Simulation summary

[r2SCAN] FePSe in No. 14: enthalpy of formation = -0.27 eV/atom
[PET-OMAD-S (machine-learned potential)] BaCu2GaS4 in No. 121, (100) surface plane, 15.8 Å slab (remark: doubtful: the cell's symmetry or starting geometry may have kept it from a lower structure): surface energy per unit area = 0.36 J/m2
[HSE06] Sr2Rh, (111) film, about 8 Å thick, with La for the outermost Sr: vacuum work function = 2.69 eV
[LDA] Tc2P3, (100)-oriented film, thickness ~10 Å, Sb replacing the outermost P atoms: electronic density of states near the Fermi level (within about 0.2 eV) = 0.538 states/eV per atom
[LDA] Pb3SSeTe in No. 12, (100) surface plane, 19.5 Å slab: E_vac − E_VBM = 4.54 eV
[vdW-DF-cx] Zr3AlC2 MAX phase, silicon-for-carbon substitution, 1 out of 16 (remark: doubtful: it includes the strain energy of another functional's geometry): energy of substitution = 2.73 eV
[TASK] Zr3GeO8 in No. 121, hafnium-for-zirconium substitution (8-fold site), 1 out of 6: calculated max. energy gap near E_F = 5.310 eV, calculated energy separation between the highest filled and lowest empty states = 5.310 eV
[HSE06+D3] LaFAt2 in No. 160, two-dimensional (2D) nanosheet, 2-layer stack: calculated E_g (direct) = 3.129 eV